DFT results

According to GLLB-SC, Ge₄SSe₂Te [Pm, monoclinic] (+4.5% [010] uniaxial strain) has a hole eff. mass (directional harmonic avg.) of 0.341 m0.
According to DFT (PBE), Sb₂AsPO₁₀ [C2, monoclinic] (under uniaxial strain of -2.25% in the [001] direction, other dimensions fixed) has a calculated band-gap energy of 2.34 eV.
According to PET-OMAD-S+D3(BJ) (machine-learned potential), tantalum nickel sulfide [Cmcm, orthorhombic] (under biaxial strain of +1% in the (010) plane) has an energy relative to the unstrained structure of 1.774 meV/atom and an average in-plane stress (tensile positive) of 1.587 GPa.
At the PET-OMAD-S (machine-learned potential) level, HfTiNbN₃ [P3m1, trigonal] shows an incompressibility of 276 GPa.